{"formula": "HfCuGe", "sg": "Pnma", "case": "(210) surface", "xc": "r2SCAN", "adsorption energy of whole H2O in r2SCAN [eV]": -1.19}
{"formula": "B1 MgSe", "xc": "r2SCAN", "density [g/cm³]": 4.20, "energy above competing phases [meV/atom]": 14, "cohesive energy [eV/atom]": 3.58, "experiment": "density 4.21 g/cm³ (rock salt); MgSe (phase not stated): cohesive energy 662 kJ/mol (heats of formation)"}
{"formula": "Sc3NiSi3", "sg": "Pnma, #62", "xc": "r2SCAN", "volume [Å³/atom]": 16.5}
{"formula": "Pd2ZrGe", "sg": "P6_3/mmc, #194", "case": "slab: large", "xc": "r2SCAN", "remark": "+0.75 eV and +1.83 eV on other faces", "adsorption energy of H less that of CO by r2SCAN [eV]": 1.61}
{"formula": "Ag2ZrTe3", "sg": "C2/m", "xc": "HSE06", "calculated band gap [eV]": 0.90}
{"formula": "Hf2GaGe", "sg": "P21/m", "case": "(10-1) surface", "xc": "r2SCAN", "surface energy [J/m2]": 1.55}
{"formula": "Ag40SnSi7O32", "sg": "Cm, #8", "xc": "r²SCANh", "formation energy [eV/atom]": -0.94}
{"formula": "ScSb3Te6", "sg": "R-3m, #166", "xc": "r²SCAN+rVV10", "exfoliation energy [meV/Å²]": 18.7, "depth of a free layer's highest filled level below the vacuum's [eV]": 5.297, "net moment of a free layer [μB per nm²]": 0, "calculated excess of a free layer's least direct gap over its band gap [eV]": 0.23, "calculated excess of a free layer's band gap over the crystal's [eV]": 0.16}
{"formula": "Bi(N3)3", "sg": "P-1, #2", "xc": "r2SCAN", "bulk modulus [GPa]": 19}
{"formula": "ZrMn4Al8", "sg": "I4/mmm", "xc": "r2SCAN", "spin polarisation of the current, negative for the minority spin [%]": 42, "lowest plasma frequency of any direction [eV]": 3.00, "highest plasma frequency of any direction [eV]": 3.48, "resistivity times mean free path [10⁻¹⁶ Ω m²]": 19.3, "resistivity times mean free path, along the best axis [10⁻¹⁶ Ω m²]": 18.1, "resistivity times mean free path, along the worst axis [10⁻¹⁶ Ω m²]": 22.2}
{"formula": "orthorhombic Y2W3O12", "case": "S_i defect", "xc": "r²SCAN, against HSE06's band edges", "defect's donor level, below the conduction-band bottom [eV]": 3.86, "defect's acceptor level, above the valence-band top [eV]": 4.23, "defect's deepest level, from the nearer band edge [eV]": 2.29}
{"formula": "SrTa2O4", "sg": "Pbcm", "case": "(010) surface", "xc": "the study of adsorption in HSE06+D4 (starting from r²SCAN's structures)", "remark": "at this coverage", "adsorption energy of H by HSE06+D4 [eV]": 0.12}